{"compound": "WBaF6", "space_group": "Fm-3m", "system": "+1% uniaxial strain along [001]", "method": "r²SCAN+rVV10", "remark": "doubtful: the average over energy may be far from the value at the Fermi level itself, and can even change the other way", "electronic DOS in a window of about ±0.2 eV centered on the Fermi energy [states/eV per atom]": 1.963}
{"compound": "CrW3", "space_group": "Fm-3m", "method": "PBEsol", "volume per atom [Å³ per atom]": 14.6}
{"compound": "SrBa3AsSe2I", "space_group": "Pm", "method": "PET-OMat-S+D3(BJ) (machine-learned potential)", "enthalpy of formation [eV atom⁻¹]": -1.77}
{"compound": "Al2GaPdIr2Ti3", "space_group": "Amm2", "method": "PBEsol", "remark": "without LO-TO splitting", "ω_max(Γ) [1/cm]": 367}
{"compound": "NiBa2Ge", "space_group": "Cm", "method": "PBEsol", "lattice parameter a [Å]": 7.382, "b lattice parameter [Å]": 4.261, "unit-cell parameter c [Å]": 9.048, "mass density [g cm⁻³]": 4.931, "average nearest-neighbor distance [Å]": 2.847, "mean bond length at the Ni site for 3-fold coordination [Å]": 2.460}
{"compound": "MoWTa2N4", "space_group": "Pmm2", "method": "MACE-MPA-0 (machine-learned potential)", "remark": "without LO-TO splitting", "ω_max(Γ) [1/cm]": 559}
{"compound": "AcLaTl2Se2S2", "space_group": "P2/m", "method": "r²SCAN", "calculated lowest direct bandgap [eV]": 2.400}
{"compound": "MgRbH3", "space_group": "R-3m", "method": "PBEsol", "volume per atom [Å³ per atom]": 14.8}